Simulation summary

monoclinic CdMgTe2 [C2/m] / OFR2 (remark: doubtful) / density of states within about 0.4 eV of the Fermi level 0.309 states/eV per atom
trigonal Hf2Se3 [P-31c] / MS2 / density of states within about 0.4 eV of the Fermi level 0.413 states/eV per atom
triclinic Ga2Au8Sb [P-1], neutral vacancy on the gold sublattice (8-fold site), 33-atom cell / HSE06 / density of states within about 0.4 eV of the Fermi level 0.252 states/eV per atom
AlNi5Se2, neutral nickel on the aluminum site in a sheet, 32-atom cell / PBEsol / density of states within about 0.4 eV of the Fermi level 0.764 states/eV per atom / spin polarisation near the Fermi level -12.90 % / largest spin moment on one atom 0.840 μB
tetragonal In2Nb5Ta [I4/mmm] / LDA / density of states within about 0.4 eV of the Fermi level 0.676 states/eV per atom
FeIr3 [Pm-3m] / HSE06 / density of states within about 0.4 eV of the Fermi level 0.605 states/eV per atom / spin polarisation near the Fermi level 17.81 % / largest spin moment on one atom 3.532 μB
tetragonal PdRh5Se8 [I-4m2] / OFR2 / density of states within about 0.4 eV of the Fermi level 0.553 states/eV per atom
NaCl-type yttrium(III) phosphide, neutral interstitial hydrogen, 32-atom cell / PBEsol / density of states within about 0.4 eV of the Fermi level 0.134 states/eV per atom
tetragonal GaCu6O8 [I4/mmm] / PBEsol / density of states within about 0.4 eV of the Fermi level 0.439 states/eV per atom
triclinic Ge14Sb2Se19 [P1], close pair / rVV10 / density of states within about 0.4 eV of the Fermi level 0.371 states/eV per atom
trigonal SnSi3 [P3m1] / SOGGA11 / density of states within about 0.4 eV of the Fermi level 0.158 states/eV per atom
tetragonal ZnPt2MgSr [I-4m2], neutral zinc on the platinum site, 25-atom cell / PBEsol / density of states within about 0.4 eV of the Fermi level 0.384 states/eV per atom